{"compound": "dissociation of adsorbed C₂H₆ into adsorbed C₂H₅ and H on Ir(211)", "method": "harmonic transition-state theory on rev-vdW-DF2", "remark": "this method missed its lab check on barriers", "log10 of the rate constant of the forward reaction in s⁻¹ at 200 °C": 10.7, "log10 of the rate constant of the forward reaction in s⁻¹ at 300 °C": 11.0, "log10 of the rate constant of the forward reaction in s⁻¹ at 400 °C": 11.2, "log10 of the reverse rate constant in s⁻¹ at 300 °C, per site at unit coverages": 4.0, "log10 of the reactive sticking coefficient at 300 °C": -0.5}
{"compound": "reaction Mo((CH3)3CN)2(N(CH3)2)2* → Mo(CH3C(CH2)(CH3)N)((CH3)3CN)(N(CH3)2)2* + H* on Mo(110) precovered with 9.1 H per nm²", "system": "1.75 nm² cell", "method": "harmonic transition-state theory on RPBE//rev-vdW-DF2", "remark": "may be too fast, as any rise to the separated fragments isn't counted; the reactant is unbound in this method, so this means little", "log10 of the rate constant of the forward reaction in s⁻¹ at 200 °C": 2.0, "log10 of the rate constant of the forward reaction in s⁻¹ at 300 °C": 3.8, "log10 of the rate constant of the forward reaction in s⁻¹ at 400 °C": 5.1}
{"compound": "surface reaction AlH(N(CH₃)₂)(ads) → Al(N(CH₃)₂)(ads) + H(ads) on RhAl(110) with Al/Rh termination", "method": "harmonic transition-state theory on r²SCAN+rVV10//rev-vdW-DF2", "remark": "the same calculation in rev-vdW-DF2 missed its lab check on barriers", "log10 of the rate constant of the forward reaction in s⁻¹ at 200 °C": 13.0, "log10 of the rate constant of the forward reaction in s⁻¹ at 300 °C": 13.0, "log10 of the rate constant of the forward reaction in s⁻¹ at 400 °C": 13.1, "log10 of the reverse rate constant in s⁻¹ at 300 °C, per site at unit coverages": 12.3}
{"compound": "the reaction Al(CH3)I* → AlI* + CH3* on Al-terminated γ-TiAl(110)", "method": "harmonic transition-state theory on RPBE//rev-vdW-DF2", "log10 of the rate constant of the forward reaction in s⁻¹ at 200 °C": 7.9, "log10 of the rate constant of the forward reaction in s⁻¹ at 300 °C": 8.7, "log10 of the rate constant of the forward reaction in s⁻¹ at 400 °C": 9.2, "log10 of the reverse rate constant in s⁻¹ at 300 °C, per site at unit coverages": 10.3}
{"compound": "splitting of chemisorbed AlBrI into adsorbed AlI and a bromine adatom on Al-terminated Al₃Ti(110)", "method": "harmonic transition-state theory on r²SCAN+rVV10//rev-vdW-DF2", "remark": "the same calculation in rev-vdW-DF2 missed its lab check on barriers", "log10 of the rate constant of the forward reaction in s⁻¹ at 200 °C": 8.5, "log10 of the rate constant of the forward reaction in s⁻¹ at 300 °C": 9.2, "log10 of the rate constant of the forward reaction in s⁻¹ at 400 °C": 9.7, "log10 of the reverse rate constant in s⁻¹ at 300 °C, per site at unit coverages": 12.1}
{"compound": "the reaction AlH(CH3)Cl* → AlHCl* + CH3* on Al/Sc-terminated Al3Sc(111)", "method": "harmonic transition-state theory on optB88-vdW//rev-vdW-DF2", "remark": "the same calculation in rev-vdW-DF2 missed its lab check on barriers", "log10 of the rate constant of the forward reaction in s⁻¹ at 200 °C": 4.8, "log10 of the rate constant of the forward reaction in s⁻¹ at 300 °C": 6.1, "log10 of the rate constant of the forward reaction in s⁻¹ at 400 °C": 7.1, "log10 of the reverse rate constant in s⁻¹ at 300 °C, per site at unit coverages": 7.6, "log10 of the reactive sticking coefficient at 300 °C": 0.0}
{"compound": "*CH₃OH + *Cl → *CH₃O + *HCl on Ru(0001)", "method": "harmonic transition-state theory on rev-vdW-DF2", "remark": "this method missed its lab check on barriers; only an estimate, as no saddle converged", "log10 of the forward reaction rate per site in s⁻¹ at unit coverages and 200 °C": -0.6, "log10 of the forward reaction rate per site in s⁻¹ at unit coverages and 300 °C": 1.9, "log10 of the forward reaction rate per site in s⁻¹ at unit coverages and 400 °C": 3.6, "log10 of the reverse rate constant in s⁻¹ at 300 °C, per site at unit coverages": 11.6}
{"compound": "dissociation of adsorbed CH₂C(CH₂)NH₂ into adsorbed CH₂C(CH₂)NH and H on Cu(111)", "method": "harmonic transition-state theory on RPBE//rev-vdW-DF2", "log10 of the rate constant of the forward reaction in s⁻¹ at 200 °C": 0.0, "log10 of the rate constant of the forward reaction in s⁻¹ at 300 °C": 2.3, "log10 of the rate constant of the forward reaction in s⁻¹ at 400 °C": 3.9, "log10 of the reverse rate constant in s⁻¹ at 300 °C, per site at unit coverages": 7.7}
{"compound": "CH₃OH* → CH₃* + OH* on Si-terminated PtSi(011) (b < a < c)", "method": "harmonic transition-state theory on RPBE//rev-vdW-DF2", "log10 of the rate constant of the forward reaction in s⁻¹ at 200 °C": 6.7, "log10 of the rate constant of the forward reaction in s⁻¹ at 300 °C": 7.9, "log10 of the rate constant of the forward reaction in s⁻¹ at 400 °C": 8.8, "log10 of the reverse rate constant in s⁻¹ at 300 °C, per site at unit coverages": -15.3, "log10 of the reactive sticking coefficient at 300 °C": -6.7}
{"compound": "the reaction CH2NH2* → CH2NH* + H* on Ni/Si-terminated NiSi(111)", "method": "harmonic transition-state theory on r²SCAN+rVV10//rev-vdW-DF2", "remark": "the same calculation in rev-vdW-DF2 missed its lab check on barriers", "log10 of the rate constant of the forward reaction in s⁻¹ at 200 °C": 7.1, "log10 of the rate constant of the forward reaction in s⁻¹ at 300 °C": 8.0, "log10 of the rate constant of the forward reaction in s⁻¹ at 400 °C": 8.7, "log10 of the reverse rate constant in s⁻¹ at 300 °C, per site at unit coverages": 0.9}
{"compound": "decomposition of chemisorbed or physisorbed Ti(NH₂)F₂ to surface-bound Ti(NH)F₂ and H on N/Ti-terminated TiN(100)", "method": "harmonic transition-state theory on rev-vdW-DF2", "remark": "this method missed its lab check on barriers", "log10 of the rate constant of the forward reaction in s⁻¹ at 200 °C": 4.6, "log10 of the rate constant of the forward reaction in s⁻¹ at 300 °C": 6.0, "log10 of the rate constant of the forward reaction in s⁻¹ at 400 °C": 7.0, "log10 of the reverse rate constant in s⁻¹ at 300 °C, per site at unit coverages": 8.2}
{"compound": "the reaction SiH4* + F* → SiH3* + HF* on Ru/Si-terminated CsCl-type RuSi(110)", "method": "harmonic transition-state theory on RPBE//rev-vdW-DF2", "log10 of the forward reaction rate per site in s⁻¹ at unit coverages and 200 °C": -0.7, "log10 of the forward reaction rate per site in s⁻¹ at unit coverages and 300 °C": 1.7, "log10 of the forward reaction rate per site in s⁻¹ at unit coverages and 400 °C": 3.4, "log10 of the reverse rate constant in s⁻¹ at 300 °C, per site at unit coverages": 6.2}